Formula  Symmetry  Case  Method  Remark  Average lateral strain [%]
trigonal Y2O2Se  P-3m1  +1% [0001] uniaxial strain  PBE  -  -0.260
trigonal V3W4N7  P3m1  +1.6% [0001] uniaxial strain  r2SCAN  -  -0.331
rhombohedral Bi5Sb3  R3m  -0.8% [11-20] uniaxial strain  r2SCAN  -  0.310
β-CuCl  -  -1% [1-100] uniaxial strain  PBE  -  0.388
β-MnO2  -  +1.5% [110] uniaxial strain  PBEsol  -  -0.235
trigonal InGa3Se4  P3m1  -1.5% [11-20] uniaxial strain  PBE+D3(BJ)  -  0.369
trigonal W3MoS4Se4  P3m1  +1.2% [1-100] uniaxial strain  PBE+D3(BJ)  -  -0.201
TaW3Si8  I4/mmm  +1% uniaxial strain along [001]  PBE  -  -0.187
Zn2SeTe  P3m1  +2% uniaxial strain along [0001]  PBE  -  -0.422
orthorhombic TiCuAl2  Imm2  +1.5% [010] uniaxial strain  PBE  doubtful  -0.308
rhombohedral LiNb2AgO6  R32  +2% [0001] uniaxial strain  PBEsol  -  -0.666
trigonal CuP2BiSe6  P-31c  +0.75% [11-20] uniaxial strain  PBE+D3(BJ)  -  -0.259